Calculated properties

## monoclinic HfO2 (P21/c), Si on Hf's site next to Ta on Hf's site, in its lowest form at each charge
HSE06 results
remark: its two charges lie on unlike sites or axes; not checked against measurements
(+/0) thermodynamic transition level above the valence band edge: 4.68 eV
∂(ε(+1/0) − E_VBM)/∂P: 26 meV/GPa
pressure coefficient of the energy separation from the (+1/0) level up to the CBM: -26 meV/GPa